At the ωB97M-V/SMD//B3LYP-D4 level, aqueous acid attack by H$_3$O⁺ on cluster-modeled SiO$_2$ (SiF$_3$-OSi(OH)$_3$) with hydrolytic Si-O bond rupture (4 further explicit waters, etchant at 1 mol/L, associative path) (remark: this method missed its lab check; probably too high, as the hydronium must stay beside the bond) shows an electronic energy of the third intermediate relative to the separated reactants (adduct) of -30.2 kJ/mol, an electronic energy of the fourth transition state relative to the separated reactants (Si-O breaks) of -24.5 kJ/mol and an electronic energy of the product complex relative to the separated reactants of -29.1 kJ/mol. According to ωB97M-V/SMD//B3LYP-D4, the two-HF aqueous cleavage of the Si-O bond in the SiO_xN_y model cluster Si(NH$_2$)$_2$(OH)-OSiH$_3$ (3 further explicit waters, etchant at 1 mol/L, its parts already together, associative path) (remark: this method missed its lab check) has an electronic energy of the third intermediate relative to the separated reactants (adduct) of -162.1 kJ/mol, an electronic energy of the fourth transition state relative to the separated reactants (H transfer) of -137.5 kJ/mol, an electronic energy of the fourth intermediate relative to the separated reactants (adduct) of -149.3 kJ/mol, an electronic energy of the fifth transition state relative to the separated reactants (Si-O breaks) of -124.7 kJ/mol and an electronic energy of the product complex relative to the separated reactants of -189.9 kJ/mol. At the ωB97M-V/SMD//B3LYP-D4 level, Hf-O bond breaking by H$_2$O$_2$(aq), without O-O scission, in HfO$_2$ modeled as a Hf(OH)$_2$F-OHf(OH)$_3$ cluster (3 further explicit waters, etchant at 1 mol/L, a path on which the metal first binds the new group) (remark: this method missed its lab check; includes the metal's uptake of water; the metal may hold too few waters; forms with a further bridge, which can be much lower, were left out) shows an electronic energy of the third intermediate relative to the separated reactants (with the bond whole and a new group other than water on the metal) of -202.3 kJ/mol, an electronic energy of the fourth transition state relative to the separated reactants (Hf-O breaks) of -134.4 kJ/mol and an electronic energy of the product complex relative to the separated reactants of -151.1 kJ/mol.